Relaxed structures from a DFT study of the etch step (*O)SiF3 + ClF3(g) → *OClF2 + SiF4(g) (ClF3 breaking the last Si-O back bond; once the site has reacted with 2 HF) on α-cristobalite SiO2(101) with 4.9 F per nm²

They can include metastable forms, forms that only their symmetry keeps from distorting, and reference structures, such as a clean host or a free molecule. Many lattices were held, and may come from another functional. Learned potentials proposed many of the starting structures, and made any amorphous part.

A slab (1 Cl, 13 F, 10 H, 56 O and 32 Si atoms), relaxed in r2SCAN+rVV10 with the first 40 atoms held:
112
Lattice="12.8567 0 0 -2.0524 12.6918 0 0 0 25" pbc="T T F"
H 7.08 2.814 6
H 3.353 5.987 6
H -0.375 9.16 6
H 8.755 12.333 6
H 1.73 0.184 6.474
H 10.859 3.357 6.474
H 7.132 6.53 6.474
H 3.405 9.703 6.474
O 5.86 1.102 7.332
O 2.133 4.275 7.332
O 11.262 7.448 7.332
O 7.535 10.621 7.332
Si 6.589 2.542 7.355
Si 2.862 5.715 7.355
Si -0.866 8.888 7.355
Si 8.264 12.061 7.355
Si 2.254 0.295 7.843
O 9.267 0.518 7.774
Si 11.383 3.467 7.843
O 5.539 3.691 7.774
Si 7.656 6.64 7.843
O 1.812 6.864 7.774
Si 3.929 9.813 7.843
O 10.941 10.037 7.774
O 0 2.816 7.898
O 9.129 5.989 7.898
O 5.402 9.162 7.898
O 1.675 12.335 7.898
Si 5.232 0.017 8.345
O 2.383 1.84 8.29
Si 1.505 3.19 8.345
O 11.512 5.013 8.29
Si 10.634 6.363 8.345
O 7.785 8.186 8.29
Si 6.907 9.536 8.345
O 4.058 11.358 8.29
O 7.806 2.577 8.414
O 4.078 5.75 8.414
O 0.351 8.923 8.414
O 9.481 12.096 8.414
Si 9.099 1.714 8.85
Si 5.378 4.891 8.846
Si 1.651 8.066 8.842
Si 10.78 11.239 8.844
O 10.407 2.669 8.869
O 6.683 5.845 8.868
O 2.955 9.019 8.868
O -0.774 12.195 8.868
O 5.257 0.658 9.826
O 1.542 3.843 9.824
O 10.665 7.005 9.83
O 6.938 10.172 9.826
O 8.891 1.118 10.345
O 5.181 4.292 10.331
O 1.447 7.477 10.331
O 10.587 10.648 10.334
Si 4.681 0.422 11.316
O 0.237 2.157 11.309
Si 0.983 3.59 11.314
O 9.305 5.382 11.347
Si 10.101 6.788 11.326
O 5.747 8.371 11.325
Si 6.353 9.88 11.3
O 1.914 11.653 11.331
O 5.195 10.966 11.594
O 3.549 1.534 11.66
O -0.069 4.748 11.711
O 9.092 7.98 11.717
Si 9.56 1.338 11.795
Si 5.785 4.405 11.827
Si 2.074 7.633 11.813
Si -1.667 10.833 11.822
O 11.013 0.641 11.873
O 7.269 3.765 11.888
O 3.546 6.978 11.871
O -0.204 10.151 11.922
O 9.726 2.911 12.123
O 2.214 9.191 12.233
O -1.482 12.392 12.201
H 6.713 0.32 12.281
Si 12.522 1.024 12.292
Si 8.768 4.197 12.288
O 5.917 5.946 12.292
Si 5.063 7.304 12.31
Si 1.315 10.523 12.293
O 5.807 0.616 12.445
O 2.186 3.631 12.389
O 11.323 6.802 12.382
O 7.561 10 12.372
H 4.781 10.881 12.473
Si 3.464 2.716 12.759
O 4.797 3.613 12.817
Si -0.23 5.945 12.784
O 1.085 6.874 12.834
Si 8.875 9.172 12.788
O 8.61 0.647 12.924
O 10.175 10.125 12.852
F 12.553 1.566 13.768
F 8.812 4.674 13.787
F 5.062 7.888 13.776
F 1.369 11.057 13.791
F 3.24 2.098 14.184
F -0.444 5.35 14.219
F 8.67 8.558 14.217
F 4.56 10.796 14.158
Si 8.773 0.451 14.518
F 7.339 11.744 14.845
F 9.734 1.555 15.078
F 7.386 0.591 15.223
Cl 3.364 10.739 15.502
F 4.617 10.543 16.48
F 2.326 10.656 16.825

A slab (1 Cl, 13 F, 10 H, 56 O and 32 Si atoms), relaxed in r2SCAN+rVV10 with the first 40 atoms held:
112
Lattice="12.8567 0 0 -2.0524 12.6918 0 0 0 25" pbc="T T F"
H 7.08 2.814 6
H 3.353 5.987 6
H -0.375 9.16 6
H 8.755 12.333 6
H 1.73 0.184 6.474
H 10.859 3.357 6.474
H 7.132 6.53 6.474
H 3.405 9.703 6.474
O 5.86 1.102 7.332
O 2.133 4.275 7.332
O 11.262 7.448 7.332
O 7.535 10.621 7.332
Si 6.589 2.542 7.355
Si 2.862 5.715 7.355
Si -0.866 8.888 7.355
Si 8.264 12.061 7.355
Si 2.254 0.295 7.843
O 9.267 0.518 7.774
Si 11.383 3.467 7.843
O 5.539 3.691 7.774
Si 7.656 6.64 7.843
O 1.812 6.864 7.774
Si 3.929 9.813 7.843
O 10.941 10.037 7.774
O 0 2.816 7.898
O 9.129 5.989 7.898
O 5.402 9.162 7.898
O 1.675 12.335 7.898
Si 5.232 0.017 8.345
O 2.383 1.84 8.29
Si 1.505 3.19 8.345
O 11.512 5.013 8.29
Si 10.634 6.363 8.345
O 7.785 8.186 8.29
Si 6.907 9.536 8.345
O 4.058 11.358 8.29
O 7.806 2.577 8.414
O 4.078 5.75 8.414
O 0.351 8.923 8.414
O 9.481 12.096 8.414
Si 5.377 4.891 8.849
Si 1.65 8.065 8.845
Si 10.779 11.238 8.844
Si 9.099 1.713 8.854
O 10.408 2.667 8.87
O 6.682 5.846 8.866
O 2.954 9.021 8.868
O -0.774 12.195 8.869
O 5.247 0.655 9.827
O 1.553 3.844 9.821
O 10.685 7.014 9.824
O 6.919 10.197 9.824
O 8.89 1.114 10.35
O 5.185 4.301 10.34
O 1.462 7.465 10.331
O 10.583 10.631 10.324
O 5.881 8.243 11.212
Si 4.781 0.332 11.339
Si 1.121 3.522 11.34
O 9.557 5.177 11.266
Si 10.208 6.651 11.323
Si 6.454 9.757 11.3
O 2.054 11.555 11.338
O 0.535 2.022 11.366
O 11.171 0.66 11.595
O 7.377 3.784 11.729
Si 9.674 1.238 11.757
O 3.688 1.405 11.846
Si 5.88 4.367 11.804
O 0.011 4.585 11.823
O 3.623 6.944 11.777
Si 2.137 7.576 11.797
O 9.107 7.721 11.818
O -0.111 10.082 11.766
Si -1.597 10.713 11.791
O 5.273 10.76 11.803
H 4.778 12.61 12.107
Si 12.619 0.927 12.248
Si 5.132 7.253 12.241
O 6.06 0.468 12.331
O 9.738 2.765 12.26
O 2.395 3.645 12.321
Si 8.859 4.113 12.26
O 5.962 5.889 12.34
O 11.461 6.725 12.337
O 2.27 9.116 12.27
O 7.704 9.861 12.319
Si 1.37 10.451 12.286
O -1.46 12.247 12.28
H 4.949 10.563 12.693
Si 3.597 2.694 12.813
O 4.981 3.503 12.819
Si -0.128 5.855 12.814
O 1.209 6.75 12.821
Si 8.981 8.995 12.802
O 10.331 9.867 12.793
O 8.931 0.328 12.88
F 5.116 7.978 13.645
F 12.446 1.477 13.714
F 8.854 4.752 13.694
F 1.299 11.004 13.756
F 3.3 2.221 14.281
F -0.372 5.352 14.278
F 8.725 8.515 14.271
F 8.664 11.719 14.286
Si 7.219 12.332 14.289
F 7.3 2.579 14.384
F 6.165 11.196 14.543
Cl 6.289 1.2 14.767
F 3.28 12.542 15.239
F 9.201 0.653 15.475
F 6.422 1.607 16.322

A slab (1 Cl, 13 F, 10 H, 56 O and 32 Si atoms), relaxed in r2SCAN+rVV10 with the first 40 atoms held:
112
Lattice="12.8567 0 0 -2.0524 12.6918 0 0 0 25" pbc="T T F"
H 7.08 2.814 6
H 3.353 5.987 6
H -0.375 9.16 6
H 8.755 12.333 6
H 1.73 0.184 6.474
H 10.859 3.357 6.474
H 7.132 6.53 6.474
H 3.405 9.703 6.474
O 5.86 1.102 7.332
O 2.133 4.275 7.332
O 11.262 7.448 7.332
O 7.535 10.621 7.332
Si 6.589 2.542 7.355
Si 2.862 5.715 7.355
Si -0.866 8.888 7.355
Si 8.264 12.061 7.355
Si 2.254 0.295 7.843
O 9.267 0.518 7.774
Si 11.383 3.467 7.843
O 5.539 3.691 7.774
Si 7.656 6.64 7.843
O 1.812 6.864 7.774
Si 3.929 9.813 7.843
O 10.941 10.037 7.774
O 0 2.816 7.898
O 9.129 5.989 7.898
O 5.402 9.162 7.898
O 1.675 12.335 7.898
Si 5.232 0.017 8.345
O 2.383 1.84 8.29
Si 1.505 3.19 8.345
O 11.512 5.013 8.29
Si 10.634 6.363 8.345
O 7.785 8.186 8.29
Si 6.907 9.536 8.345
O 4.058 11.358 8.29
O 7.806 2.577 8.414
O 4.078 5.75 8.414
O 0.351 8.923 8.414
O 9.481 12.096 8.414
Si 5.376 4.892 8.846
Si 1.649 8.064 8.843
Si 10.777 11.235 8.846
Si 9.105 1.71 8.871
O 10.407 2.671 8.868
O 6.682 5.844 8.867
O 2.952 9.023 8.869
O -0.773 12.19 8.867
O 5.232 0.652 9.842
O 1.542 3.885 9.797
O 10.705 7.022 9.818
O 6.88 10.208 9.818
O 5.186 4.289 10.334
O 1.457 7.447 10.319
O 10.561 10.62 10.321
O 8.953 1.13 10.387
O 0.515 1.976 11.203
O 9.474 5.21 11.189
O 5.83 8.265 11.184
O 1.898 11.503 11.17
Si 4.698 0.233 11.306
Si 1.092 3.482 11.288
Si 10.203 6.649 11.304
Si 6.475 9.747 11.308
O 11.175 0.679 11.789
Si 9.685 1.289 11.836
O 7.337 3.755 11.803
Si 5.85 4.386 11.805
O -0.017 4.515 11.83
O 3.608 6.929 11.789
Si 2.117 7.548 11.791
O 9.129 7.72 11.818
O -0.158 10 11.767
Si -1.62 10.689 11.79
O 3.752 1.356 11.946
O 5.398 10.734 12.027
H 4.547 11.912 12.078
O 9.745 2.845 12.238
O 2.383 3.595 12.243
Si 8.84 4.164 12.23
Si 5.115 7.273 12.237
Si 1.324 10.412 12.22
O -1.43 12.228 12.24
O 5.975 0.004 12.312
Si 12.699 0.94 12.25
O 5.961 5.91 12.308
O 11.438 6.646 12.338
O 2.24 9.095 12.25
O 7.749 9.817 12.275
Si 3.567 2.696 12.836
O 4.945 3.529 12.83
Si -0.141 5.793 12.813
O 1.188 6.703 12.796
Si 8.997 8.976 12.827
O 10.338 9.854 12.819
O 8.837 0.455 12.973
H 5.721 10.887 12.969
F 1.332 11.072 13.649
F 0.027 1.601 13.66
F 8.832 4.817 13.661
F 5.125 7.958 13.653
Cl 6.924 1.212 13.778
F 3.165 2.317 14.3
F -0.363 5.305 14.283
F 8.729 8.445 14.273
F 6.294 11.266 14.303
F 8.653 11.441 14.375
F 10.496 1.098 14.54
F 5.472 1.432 14.501
Si 7.457 12.49 14.497
F 7.675 2.272 14.78
F 8.857 0.135 15.912

A slab (1 Cl, 13 F, 10 H, 56 O and 32 Si atoms), relaxed in r2SCAN+rVV10 with the first 40 atoms held:
112
Lattice="12.8567 0 0 -2.0524 12.6918 0 0 0 25" pbc="T T F"
H 7.08 2.814 6
H 3.353 5.987 6
H -0.375 9.16 6
H 8.755 12.333 6
H 1.73 0.184 6.474
H 10.859 3.357 6.474
H 7.132 6.53 6.474
H 3.405 9.703 6.474
O 5.86 1.102 7.332
O 2.133 4.275 7.332
O 11.262 7.448 7.332
O 7.535 10.621 7.332
Si 6.589 2.542 7.355
Si 2.862 5.715 7.355
Si -0.866 8.888 7.355
Si 8.264 12.061 7.355
Si 2.254 0.295 7.843
O 9.267 0.518 7.774
Si 11.383 3.467 7.843
O 5.539 3.691 7.774
Si 7.656 6.64 7.843
O 1.812 6.864 7.774
Si 3.929 9.813 7.843
O 10.941 10.037 7.774
O 0 2.816 7.898
O 9.129 5.989 7.898
O 5.402 9.162 7.898
O 1.675 12.335 7.898
Si 5.232 0.017 8.345
O 2.383 1.84 8.29
Si 1.505 3.19 8.345
O 11.512 5.013 8.29
Si 10.634 6.363 8.345
O 7.785 8.186 8.29
Si 6.907 9.536 8.345
O 4.058 11.358 8.29
O 7.806 2.577 8.414
O 4.078 5.75 8.414
O 0.351 8.923 8.414
O 9.481 12.096 8.414
Si 5.377 4.893 8.843
Si 1.65 8.065 8.843
Si 10.776 11.237 8.845
Si 9.102 1.715 8.854
O 10.408 2.671 8.868
O 6.682 5.848 8.868
O 2.954 9.021 8.868
O -0.776 12.193 8.868
O 5.255 0.66 9.83
O 1.543 3.819 9.833
O 10.688 7.017 9.824
O 6.936 10.164 9.83
O 8.898 1.132 10.35
O 5.177 4.3 10.33
O 1.457 7.457 10.325
O 10.558 10.635 10.326
O 9.475 5.222 11.242
O 1.832 11.621 11.198
Si 4.658 0.35 11.3
Si 1.057 3.539 11.345
Si 10.169 6.678 11.312
O 5.659 8.468 11.339
Si 6.443 9.879 11.342
O 0.4 2.066 11.391
O 11.075 0.635 11.742
O 3.671 1.538 11.75
Si 9.593 1.27 11.807
O 7.312 3.809 11.818
Si 5.831 4.453 11.8
O -0.02 4.661 11.773
Si 2.09 7.623 11.805
O 9.077 7.76 11.79
O -0.179 10.057 11.803
Si -1.642 10.732 11.801
O 3.559 6.959 11.87
O 5.493 11.067 11.888
O 5.963 6.004 12.227
O 2.244 9.186 12.193
Si 1.309 10.495 12.226
Si 12.554 0.94 12.303
O 9.697 2.819 12.25
Si 8.819 4.163 12.256
Si 5.061 7.333 12.312
O 7.716 9.894 12.328
H 6.04 11.763 12.349
H 4.304 12.101 12.27
O -1.495 12.274 12.263
O 5.821 0.225 12.427
O 2.3 3.661 12.368
O 11.38 6.728 12.373
Si 3.559 2.757 12.805
O 4.9 3.643 12.833
Si -0.172 5.892 12.807
O 1.121 6.849 12.831
Si 8.964 9.012 12.799
O 10.3 9.897 12.824
O 8.746 0.434 12.927
F 8.831 4.773 13.707
F 1.321 11.092 13.682
F 12.479 1.466 13.784
F 5.087 7.871 13.79
Cl 7.43 1.287 13.96
F 3.311 2.191 14.245
F -0.378 5.334 14.258
F 8.699 8.506 14.265
F 8.749 11.455 14.804
F 8.618 1.898 14.892
F 6.357 10.581 14.932
F 6.279 2.027 14.988
Si 7.571 11.098 15.772
F 7.132 12.385 16.539
F 8.031 10.016 16.791

A slab (1 Cl, 13 F, 10 H, 56 O and 32 Si atoms), relaxed in r2SCAN+rVV10 with the first 40 atoms held:
112
Lattice="12.8567 0 0 -2.0524 12.6918 0 0 0 25" pbc="T T F"
H 7.08 2.814 6
H 3.353 5.987 6
H -0.375 9.16 6
H 8.755 12.333 6
H 1.73 0.184 6.474
H 10.859 3.357 6.474
H 7.132 6.53 6.474
H 3.405 9.703 6.474
O 5.86 1.102 7.332
O 2.133 4.275 7.332
O 11.262 7.448 7.332
O 7.535 10.621 7.332
Si 6.589 2.542 7.355
Si 2.862 5.715 7.355
Si -0.866 8.888 7.355
Si 8.264 12.061 7.355
Si 2.254 0.295 7.843
O 9.267 0.518 7.774
Si 11.383 3.467 7.843
O 5.539 3.691 7.774
Si 7.656 6.64 7.843
O 1.812 6.864 7.774
Si 3.929 9.813 7.843
O 10.941 10.037 7.774
O 0 2.816 7.898
O 9.129 5.989 7.898
O 5.402 9.162 7.898
O 1.675 12.335 7.898
Si 5.232 0.017 8.345
O 2.383 1.84 8.29
Si 1.505 3.19 8.345
O 11.512 5.013 8.29
Si 10.634 6.363 8.345
O 7.785 8.186 8.29
Si 6.907 9.536 8.345
O 4.058 11.358 8.29
O 7.806 2.577 8.414
O 4.078 5.75 8.414
O 0.351 8.923 8.414
O 9.481 12.096 8.414
Si 9.099 1.713 8.848
Si 5.377 4.892 8.843
Si 1.651 8.066 8.845
Si 10.78 11.238 8.846
O 10.406 2.671 8.871
O 6.685 5.84 8.87
O 2.954 9.02 8.866
O -0.776 12.199 8.867
O 5.245 0.662 9.825
O 1.547 3.861 9.815
O 10.661 7.004 9.83
O 6.957 10.176 9.823
O 8.883 1.111 10.337
O 5.179 4.289 10.334
O 1.464 7.466 10.331
O 10.6 10.645 10.335
Si 4.723 0.379 11.324
Si 1.06 3.603 11.326
Si 10.138 6.766 11.337
O 5.816 8.335 11.275
Si 6.364 9.865 11.299
O 1.92 11.641 11.319
O 0.429 2.124 11.38
O 9.409 5.323 11.371
O 11.124 0.667 11.656
O 5.109 10.774 11.669
Si 9.634 1.275 11.752
O 3.64 1.512 11.76
O 7.322 3.769 11.833
Si 5.847 4.418 11.797
O -0.027 4.708 11.764
O 3.589 6.979 11.845
Si 2.112 7.63 11.807
O 9.09 7.915 11.755
Si -1.63 10.789 11.82
O -0.167 10.112 11.888
H 5.08 11.703 11.95
O 9.74 2.834 12.169
O 2.239 9.179 12.23
O -1.445 12.342 12.237
O 6.023 0.44 12.277
Si 12.58 0.987 12.263
O 2.325 3.718 12.332
Si 8.822 4.147 12.289
O 5.948 5.941 12.291
Si 5.103 7.314 12.287
O 7.597 10.004 12.349
Si 1.342 10.507 12.303
O 11.386 6.809 12.362
Si 3.529 2.753 12.774
O 4.923 3.576 12.844
Si -0.184 5.944 12.796
O 1.146 6.845 12.834
Si 8.891 9.148 12.789
O 10.221 10.053 12.836
O 8.835 0.452 12.894
H 6.015 0.75 13.2
F 12.44 1.508 13.744
F 5.12 7.911 13.743
F 8.81 4.615 13.793
F 1.368 11.07 13.774
F 3.274 2.231 14.235
F -0.422 5.38 14.241
F 8.652 8.573 14.23
Si 7.023 12.578 14.378
F 8.412 11.852 14.478
F 5.882 11.57 14.723
F 6.298 1.401 14.752
Cl 6.232 3.175 15.108
F 9.091 1.057 15.417
F 6.206 4.82 15.488
F 7.076 2.869 16.434

A slab (1 Cl, 13 F, 10 H, 56 O and 32 Si atoms), relaxed in r2SCAN+rVV10 with the first 40 atoms held:
112
Lattice="12.8567 0 0 -2.0524 12.6918 0 0 0 25" pbc="T T F"
H 7.08 2.814 6
H 3.353 5.987 6
H -0.375 9.16 6
H 8.755 12.333 6
H 1.73 0.184 6.474
H 10.859 3.357 6.474
H 7.132 6.53 6.474
H 3.405 9.703 6.474
O 5.86 1.102 7.332
O 2.133 4.275 7.332
O 11.262 7.448 7.332
O 7.535 10.621 7.332
Si 6.589 2.542 7.355
Si 2.862 5.715 7.355
Si -0.866 8.888 7.355
Si 8.264 12.061 7.355
Si 2.254 0.295 7.843
O 9.267 0.518 7.774
Si 11.383 3.467 7.843
O 5.539 3.691 7.774
Si 7.656 6.64 7.843
O 1.812 6.864 7.774
Si 3.929 9.813 7.843
O 10.941 10.037 7.774
O 0 2.816 7.898
O 9.129 5.989 7.898
O 5.402 9.162 7.898
O 1.675 12.335 7.898
Si 5.232 0.017 8.345
O 2.383 1.84 8.29
Si 1.505 3.19 8.345
O 11.512 5.013 8.29
Si 10.634 6.363 8.345
O 7.785 8.186 8.29
Si 6.907 9.536 8.345
O 4.058 11.358 8.29
O 7.806 2.577 8.414
O 4.078 5.75 8.414
O 0.351 8.923 8.414
O 9.481 12.096 8.414
Si 9.101 1.715 8.848
Si 5.377 4.891 8.846
Si 1.651 8.065 8.845
Si 10.777 11.238 8.84
O 10.407 2.671 8.869
O 6.682 5.846 8.867
O 2.954 9.021 8.868
O -0.774 12.191 8.869
O 5.25 0.639 9.835
O 1.565 3.857 9.817
O 10.678 7.007 9.827
O 6.925 10.18 9.827
O 8.912 1.114 10.343
O 5.187 4.288 10.332
O 1.46 7.464 10.331
O 10.549 10.642 10.32
Si 4.722 0.388 11.341
O 0.359 2.101 11.275
Si 1.04 3.564 11.312
O 9.365 5.335 11.326
Si 10.14 6.752 11.325
O 5.792 8.355 11.326
Si 6.39 9.864 11.318
O 1.973 11.619 11.391
O 3.603 1.495 11.727
O -0.047 4.676 11.739
O 9.113 7.919 11.744
O 5.238 10.936 11.687
O 11.096 0.643 11.792
Si 9.631 1.314 11.771
O 7.305 3.755 11.847
Si 5.821 4.394 11.817
O 3.579 6.97 11.848
Si 2.095 7.606 11.813
O -0.177 10.09 11.762
Si -1.634 10.783 11.781
O 9.759 2.879 12.147
H 6.768 0.199 12.182
O -1.431 12.334 12.19
Si 12.603 0.985 12.252
Si 8.801 4.169 12.273
O 5.947 5.932 12.29
Si 5.091 7.291 12.306
O 2.208 9.153 12.258
Si 1.299 10.477 12.293
O 5.913 0.591 12.415
O 2.252 3.628 12.377
O 11.371 6.764 12.369
O 7.63 9.987 12.354
H 4.764 10.794 12.528
Si 3.516 2.711 12.785
O 4.858 3.591 12.824
Si -0.195 5.896 12.789
O 1.131 6.806 12.826
Si 8.925 9.136 12.789
O 10.244 10.062 12.839
O 8.735 0.568 12.903
F -0.236 1.546 13.722
F 8.825 4.659 13.769
F 5.09 7.884 13.765
F 1.131 10.997 13.774
F 3.878 10.764 14.034
F 3.291 2.132 14.228
F -0.423 5.325 14.232
F 8.7 8.563 14.233
Si 8.79 0.373 14.492
F 6.583 11.552 14.856
F 10.134 0.908 15.082
F 7.596 1.152 15.148
Cl 3.384 11.922 15.317
F 2.755 10.657 16.071
F 4.934 0.218 16.58

A slab (1 Cl, 13 F, 10 H, 56 O and 32 Si atoms), relaxed in r2SCAN+rVV10 with the first 40 atoms held:
112
Lattice="12.8567 0 0 -2.0524 12.6918 0 0 0 25" pbc="T T F"
H 7.08 2.814 6
H 3.353 5.987 6
H -0.375 9.16 6
H 8.755 12.333 6
H 1.73 0.184 6.474
H 10.859 3.357 6.474
H 7.132 6.53 6.474
H 3.405 9.703 6.474
O 5.86 1.102 7.332
O 2.133 4.275 7.332
O 11.262 7.448 7.332
O 7.535 10.621 7.332
Si 6.589 2.542 7.355
Si 2.862 5.715 7.355
Si -0.866 8.888 7.355
Si 8.264 12.061 7.355
Si 2.254 0.295 7.843
O 9.267 0.518 7.774
Si 11.383 3.467 7.843
O 5.539 3.691 7.774
Si 7.656 6.64 7.843
O 1.812 6.864 7.774
Si 3.929 9.813 7.843
O 10.941 10.037 7.774
O 0 2.816 7.898
O 9.129 5.989 7.898
O 5.402 9.162 7.898
O 1.675 12.335 7.898
Si 5.232 0.017 8.345
O 2.383 1.84 8.29
Si 1.505 3.19 8.345
O 11.512 5.013 8.29
Si 10.634 6.363 8.345
O 7.785 8.186 8.29
Si 6.907 9.536 8.345
O 4.058 11.358 8.29
O 7.806 2.577 8.414
O 4.078 5.75 8.414
O 0.351 8.923 8.414
O 9.481 12.096 8.414
Si 5.377 4.891 8.849
Si 1.65 8.065 8.844
Si 10.779 11.238 8.843
Si 9.099 1.714 8.854
O 10.408 2.667 8.87
O 6.682 5.846 8.866
O 2.955 9.021 8.868
O -0.774 12.195 8.869
O 5.247 0.654 9.828
O 1.553 3.846 9.82
O 10.685 7.013 9.825
O 6.917 10.199 9.823
O 8.892 1.114 10.35
O 5.187 4.301 10.341
O 1.462 7.464 10.33
O 10.582 10.631 10.323
O 5.875 8.248 11.211
Si 4.783 0.337 11.343
Si 1.121 3.523 11.338
O 9.547 5.179 11.263
Si 10.203 6.651 11.322
Si 6.451 9.76 11.299
O 2.056 11.561 11.348
O 0.536 2.022 11.363
O 11.171 0.661 11.601
O 7.374 3.782 11.739
Si 9.675 1.24 11.758
O 3.689 1.413 11.843
Si 5.879 4.371 11.806
O 0.007 4.583 11.822
O 3.621 6.942 11.779
Si 2.135 7.575 11.797
O 9.106 7.724 11.818
O -0.111 10.083 11.761
Si -1.597 10.713 11.789
O 5.272 10.767 11.802
H 4.784 12.633 12.113
Si 12.623 0.928 12.249
Si 5.13 7.256 12.24
O 6.06 0.482 12.335
O 9.739 2.768 12.258
O 2.394 3.651 12.319
Si 8.858 4.114 12.262
O 5.963 5.894 12.338
O 11.455 6.72 12.339
O 2.268 9.116 12.267
O 7.701 9.863 12.318
Si 1.368 10.451 12.287
O -1.457 12.248 12.277
H 4.96 10.58 12.699
Si 3.595 2.699 12.813
O 4.977 3.512 12.824
Si -0.132 5.853 12.813
O 1.204 6.75 12.818
Si 8.979 8.999 12.8
O 10.329 9.871 12.792
O 8.927 0.333 12.879
F 5.114 7.98 13.645
F 12.457 1.477 13.716
F 8.86 4.756 13.695
F 1.291 10.995 13.76
F 3.296 2.226 14.279
F -0.373 5.349 14.277
F 8.722 8.521 14.271
F 8.65 11.716 14.288
Si 7.208 12.335 14.289
F 7.323 2.589 14.4
F 6.147 11.205 14.538
Cl 6.278 1.236 14.775
F 3.227 12.606 15.237
F 9.19 0.655 15.475
F 6.406 1.643 16.331

A slab (1 Cl, 13 F, 10 H, 56 O and 32 Si atoms), relaxed in r2SCAN+rVV10 with the first 40 atoms held:
112
Lattice="12.8567 0 0 -2.0524 12.6918 0 0 0 25" pbc="T T F"
H 7.08 2.814 6
H 3.353 5.987 6
H -0.375 9.16 6
H 8.755 12.333 6
H 1.73 0.184 6.474
H 10.859 3.357 6.474
H 7.132 6.53 6.474
H 3.405 9.703 6.474
O 5.86 1.102 7.332
O 2.133 4.275 7.332
O 11.262 7.448 7.332
O 7.535 10.621 7.332
Si 6.589 2.542 7.355
Si 2.862 5.715 7.355
Si -0.866 8.888 7.355
Si 8.264 12.061 7.355
Si 2.254 0.295 7.843
O 9.267 0.518 7.774
Si 11.383 3.467 7.843
O 5.539 3.691 7.774
Si 7.656 6.64 7.843
O 1.812 6.864 7.774
Si 3.929 9.813 7.843
O 10.941 10.037 7.774
O 0 2.816 7.898
O 9.129 5.989 7.898
O 5.402 9.162 7.898
O 1.675 12.335 7.898
Si 5.232 0.017 8.345
O 2.383 1.84 8.29
Si 1.505 3.19 8.345
O 11.512 5.013 8.29
Si 10.634 6.363 8.345
O 7.785 8.186 8.29
Si 6.907 9.536 8.345
O 4.058 11.358 8.29
O 7.806 2.577 8.414
O 4.078 5.75 8.414
O 0.351 8.923 8.414
O 9.481 12.096 8.414
Si 9.099 1.714 8.849
Si 5.377 4.891 8.846
Si 1.651 8.066 8.845
Si 10.779 11.238 8.843
O 10.406 2.669 8.868
O 6.682 5.845 8.867
O 2.955 9.02 8.867
O -0.775 12.195 8.867
O 5.255 0.66 9.824
O 1.551 3.848 9.821
O 10.671 7.008 9.827
O 6.935 10.174 9.826
O 8.899 1.116 10.345
O 5.178 4.286 10.328
O 1.459 7.48 10.336
O 10.578 10.644 10.328
Si 4.693 0.409 11.318
O 0.286 2.152 11.316
Si 1.014 3.593 11.318
O 9.334 5.369 11.341
Si 10.118 6.782 11.324
O 5.759 8.37 11.331
Si 6.365 9.876 11.305
O 1.926 11.643 11.321
O 5.211 10.963 11.617
O 3.571 1.521 11.688
O -0.042 4.744 11.72
O 9.102 7.967 11.719
O 11.05 0.645 11.832
Si 9.591 1.331 11.784
Si 5.802 4.398 11.816
Si 2.087 7.64 11.819
Si -1.651 10.817 11.808
O 7.288 3.762 11.853
O 3.558 6.982 11.874
O -0.192 10.126 11.871
O 9.741 2.901 12.131
H 6.73 0.254 12.221
O 2.225 9.196 12.24
O -1.456 12.376 12.188
Si 12.556 1.012 12.28
Si 8.781 4.189 12.277
O 5.932 5.939 12.276
Si 5.077 7.297 12.313
Si 1.315 10.521 12.29
O 5.847 0.59 12.427
O 2.227 3.643 12.381
O 11.344 6.801 12.375
O 7.585 10 12.363
H 4.769 10.853 12.478
Si 3.492 2.716 12.771
O 4.833 3.6 12.82
Si -0.21 5.947 12.787
O 1.101 6.878 12.841
Si 8.894 9.166 12.785
O 10.196 10.114 12.847
O 8.67 0.614 12.922
F 12.562 1.538 13.763
F 8.803 4.665 13.777
F 5.092 7.866 13.783
F 1.31 11.077 13.77
F 3.261 2.12 14.205
F -0.432 5.353 14.221
F 8.685 8.56 14.217
F 4.491 10.733 14.171
Si 8.821 0.385 14.505
F 7.311 11.649 14.833
F 9.801 1.445 15.109
F 7.422 0.559 15.199
F 2.97 9.702 15.605
Cl 3.603 11.172 15.664
F 2.731 11.48 17.07
